First-principles data

NaZnTeH [R-3m] by PET-OMat-S+D3(BJ) (machine-learned potential) -> elastic constant C44 17.21 GPa, Poisson's ratio (Hill average) 0.255, longitudinal speed of sound in a polycrystal 3.442 km/s, transverse speed of sound in a polycrystal 1.972 km/s, elastic Debye temperature 237.3 K
BaB2GeO6 [R-3] by PET-OMat-S (machine-learned potential) -> elastic constant C44 29.47 GPa, Poisson's ratio (Hill average) 0.316, longitudinal speed of sound in a polycrystal 6.209 km/s, transverse speed of sound in a polycrystal 3.223 km/s, elastic Debye temperature 466.6 K
V4IrAu [P4/mmm] by PET-OMat-S (machine-learned potential) -> elastic constant C44 65.97 GPa, Poisson's ratio (Hill average) 0.416
trigonal CaPtWO$_6$ [P312] by PET-OMAD-S (machine-learned potential) -> elastic constant C44 42.05 GPa, Poisson's ratio (Hill average) 0.327, longitudinal speed of sound in a polycrystal 4.599 km/s, transverse speed of sound in a polycrystal 2.332 km/s, elastic Debye temperature 331.8 K
tetragonal Cd$_5$OSe$_4$ [I$\bar{4}$m2] by PET-OMAD-S (machine-learned potential) -> elastic constant C44 16.84 GPa, Poisson's ratio (Hill average) 0.390, longitudinal speed of sound in a polycrystal 3.595 km/s, transverse speed of sound in a polycrystal 1.525 km/s, elastic Debye temperature 175.3 K
Nb4Au3 [P6/mmm] by DFT-HSE06 -> elastic constant C44 77.33 GPa, Poisson's ratio (Hill average) 0.346, longitudinal speed of sound in a polycrystal 4.645 km/s, transverse speed of sound in a polycrystal 2.255 km/s, elastic Debye temperature 289.3 K
tetragonal TaNbMoRh [P4mm] by PET-OMat-S (machine-learned potential) -> elastic constant C44 65.77 GPa, Poisson's ratio (Hill average) 0.352, longitudinal speed of sound in a polycrystal 5.099 km/s, transverse speed of sound in a polycrystal 2.438 km/s, elastic Debye temperature 320.1 K
InGa5P3As3 [P3m1] by MACE-MPA-0 (machine-learned potential) -> elastic constant C44 30.45 GPa, Poisson's ratio (Hill average) 0.283, Vickers hardness (empirical estimate) 5.249 GPa, longitudinal speed of sound in a polycrystal 4.962 km/s, transverse speed of sound in a polycrystal 2.730 km/s, elastic Debye temperature 317.8 K
PdNiGe2Si2 [R-3m] by SevenNet-0 (machine-learned potential) (remark: doubtful: it relaxed to a cell whose proportions differ from the given one's by over 8%) -> elastic constant C44 16.14 GPa, Poisson's ratio (Hill average) 0.454, longitudinal speed of sound in a polycrystal 4.572 km/s, transverse speed of sound in a polycrystal 1.327 km/s, elastic Debye temperature 179.7 K
trigonal Zr$_4$STe$_7$ [P3m1] by rVV10 -> elastic constant C44 5.88 GPa, Poisson's ratio (Hill average) 0.322
cubic Cd$_2$Ge [Fm$\bar{3}$m] by DFT-HSE06 -> elastic constant C44 19.48 GPa, Poisson's ratio (Hill average) 0.348, longitudinal speed of sound in a polycrystal 3.281 km/s, transverse speed of sound in a polycrystal 1.583 km/s, elastic Debye temperature 184.8 K
Hf3C2F [P-3m1] by SevenNet-0 (machine-learned potential) -> elastic constant C44 90.10 GPa, Poisson's ratio (Hill average) 0.318, longitudinal speed of sound in a polycrystal 5.107 km/s, transverse speed of sound in a polycrystal 2.638 km/s, elastic Debye temperature 380.4 K
trigonal In$_6$P$_2$AsSb$_3$ [P3m1] by PET-OMat-S (machine-learned potential) -> elastic constant C44 16.92 GPa, Poisson's ratio (Hill average) 0.294, Vickers hardness (empirical estimate) 3.019 GPa, longitudinal speed of sound in a polycrystal 3.645 km/s, transverse speed of sound in a polycrystal 1.968 km/s, elastic Debye temperature 206.2 K
lonsdaleite (carbon) [P6$_3$/mmc] by DFT-r2SCAN -> elastic constant C44 485.8 GPa, highest zone-centre vibration of the computed cell 1328 cm⁻¹, Poisson's ratio (Hill average) 0.064, longitudinal speed of sound in a polycrystal 18.39 km/s, transverse speed of sound in a polycrystal 12.55 km/s, elastic Debye temperature 2284 K; vs experiment: C (cubic, Fd-3m): transverse speed of sound 12.31 km/s (298 K, quasi-isotropic); C (diamond, Fd-3m): Poisson's ratio 0.07 (CVD), longitudinal speed of sound 17.5 km/s, Debye temperature 1860 K
rhombohedral ScInS$_2$ [R3m] by DFT-PBEsol -> elastic constant C44 23.84 GPa, Poisson's ratio (Hill average) 0.264, longitudinal speed of sound in a polycrystal 4.639 km/s, transverse speed of sound in a polycrystal 2.625 km/s, elastic Debye temperature 312.4 K
rhombohedral SrNiCuAl [R3m] by PET-OMat-S (machine-learned potential) -> elastic constant C44 15.16 GPa, Poisson's ratio (Hill average) 0.301, longitudinal speed of sound in a polycrystal 4.478 km/s, transverse speed of sound in a polycrystal 2.389 km/s, elastic Debye temperature 289.8 K